Computed values

Crystal & Space group & Case & Method & Remark & Result \\
\hline
AcCuTeO6 & P312 & +1.2% shear strain between [11-20] and [0001] & MACE-MPA-0 (machine-learned potential) & - & E$_{strain}$ 0.298 meV per atom; shear stress τ 0.562 GPa \\
phi-AgIn$_{2}$ & - & under biaxial strain of -4.5% in the (110) plane & TM & doubtful & E$_{strain}$ 23.68 meV per atom \\
wolframite-type ScTaO4 & P2/c & -3% uniaxial strain along [010], other dimensions held & DFT (r2SCAN) & - & E$_{strain}$ 8.926 meV per atom; applied uniaxial stress (σ > 0 for tension) -8.247 GPa \\
weberite-type La$_{3}$TaO$_{7}$ & - & uniaxially strained by +1% along [100], zero transverse strain & PET-OMat-S (machine-learned potential) & - & E$_{strain}$ 1.101 meV per atom; applied uniaxial stress (σ > 0 for tension) 2.301 GPa \\
ordered ZrSi$_{0.5}$Ge$_{0.5}$O$_{4}$ & I$\bar{4}$m2, No. 119 & under biaxial strain of +2% in the (110) plane & DFT-PBEsol & - & E$_{strain}$ 8.252 meV per atom; average in-plane normal stress (+ tensile, − compressive) 5.751 GPa \\
ordered Mg$_{0.5}$Zn$_{0.5}$PbBr$_{4}$ & C2/m, No. 12 & ε_[010] = -3%, uniaxial & PET-MAD-S 1.6+D3(BJ) (machine-learned potential) & - & E$_{strain}$ 3.934 meV per atom; applied uniaxial stress (σ > 0 for tension) -1.405 GPa \\
MgZn$_{2}$SSe$_{2}$ & I$\bar{4}$m2, No. 119 & +3% (100) biaxial strain, out-of-plane dimension fixed & BEEF-vdW & - & E$_{strain}$ 15.51 meV per atom; average in-plane normal stress (+ tensile, − compressive) 3.364 GPa \\
RbCl$_{2}$F & P4/mmm, No. 123 & ε_[100] = +1%, uniaxial & DFT-PBEsol & - & E$_{strain}$ 0.195 meV per atom; applied uniaxial stress (σ > 0 for tension) 0.234 GPa \\
SO$_{3}$ & P2$_{1}$/c, No. 14 & +2.25% (001) biaxial strain, out-of-plane dimension fixed & SevenNet-l3i5+D3(BJ) (machine-learned potential) & - & E$_{strain}$ 1.770 meV per atom; average in-plane normal stress (+ tensile, − compressive) 0.878 GPa \\
TlInSeCl6 & I-4 & -2.4% uniaxial strain along [001] & DFT (r2SCAN) & - & E$_{strain}$ 0.895 meV per atom; applied uniaxial stress (σ > 0 for tension) -0.431 GPa \\
zinc-blende AlN & - & uniaxially strained by +4.5% along [001], zero transverse strain & MS-B86bl & - & E$_{strain}$ 18.78 meV per atom; applied uniaxial stress (σ > 0 for tension) 12.89 GPa \\
ordered Ga$_{0.5}$Al$_{0.5}$As$_{0.5}$Sb$_{0.5}$ & P3m1, No. 156 & under biaxial strain of -1.2% in the (0001) plane & PET-OMat-S (machine-learned potential) & - & E$_{strain}$ 3.157 meV per atom; average in-plane normal stress (+ tensile, − compressive) -1.601 GPa \\
L10 CoPt & - & ε_[110] = -1.2%, uniaxial & MACE-MPA-0 (machine-learned potential) & - & E$_{strain}$ 1.294 meV per atom; applied uniaxial stress (σ > 0 for tension) -2.536 GPa \\
LiO & C2/m, No. 12 & ε_[010] = -1.2%, uniaxial & SCAN & - & E$_{strain}$ 0.400 meV per atom; applied uniaxial stress (σ > 0 for tension) -1.034 GPa \\
Sn$_{7}$Se$_{2}$Te$_{5}$ & C2/m, No. 12 & strained +3% in shear between [100] and [010] & DFT (r2SCAN) & - & E$_{strain}$ 4.418 meV per atom; shear stress τ 1.542 GPa \\
Ba2BiSbO6 & R-3 & +2% biaxial strain in the (0001) plane & PBEsol+D3(BJ) & - & E$_{strain}$ 9.061 meV per atom; average in-plane normal stress (+ tensile, − compressive) 4.585 GPa \\